Computed values

| crystal | case | method | remark | shortest bond length Ga-N [Å] | longest bond length Ga-N [Å] | bond length Ga-Cl (to the adsorbate) [Å] |
|---|---|---|---|---|---|---|
| clean GaN(10-10) slab | surface Ga atom (bonded to 3 N, and to Cl of the adsorbate; 0.2 Å below the adsorbate-free surface's top heavy atom; one of 2 alike) beside reacted SiCl4 (split into Cl3Si (on Ga and N) and Cl (on Ga)), surface coverage 1.01 nm⁻² | r²SCAN+rVV10 | other products may be lower | 1.81 | 1.92 | 2.41 |